DFT results

MgSn3Se4 (Cmmm) / HSE06 hybrid DFT / energy of formation -0.60 eV/atom